Crystal & System & Method & Remark & net growth per cycle (GPC) of Ru at 200 °C [atoms/nm²] \\
\hline
ruthenium deposition on Ru(0001) via successive CpRuMe(CO)2 and N2H4 thermal ALD half-cycles & doses: 10 Pa for 2 s then 100 Pa for 10 s, with 5 s purges & a mean-field microkinetic model on RPBE//rev-vdW-DF2 (worse than guessing on published processes) & this model missed its lab check; the model has no sink for the precursor's carbon, so any that stays limits growth; no growth of Ru, with solid C favoured; that may be false, as this functional puts deposition too far uphill & 0.00 \\